Simulation summary

When the etch step (*Si)Si(OH)3 + HF(g) → *SiH + SiF(OH)3(g) (HF breaking the last Si-Si back bond) on Si(111), with one H on each top Si atom (1.15 nm² cell) is calculated with transition-state theory on rev-vdW-DF2//r2SCAN+rVV10 (remark: r2SCAN+rVV10 missed its lab check on barriers), the log10 of the rate of passage through the TS in s⁻¹ per free site from the gas-phase reactant at 1 Torr and 25 °C is -14.0, the log10 of the rate of passage through the TS in s⁻¹ per free site from the gas-phase reactant at 1 Torr and 250 °C is -7.2, the log10 of the rate of passage through the TS in s⁻¹ per free site from the gas-phase reactant at 1 Torr and 600 °C is -3.5, the log10 of the rate constant in s⁻¹ for reaction from the adsorbed state at 25 °C is -11.8, the log10 of the rate constant in s⁻¹ for reaction from the adsorbed state at 250 °C is -1.6 and the log10 of the rate constant in s⁻¹ for reaction from the adsorbed state at 600 °C is 3.9.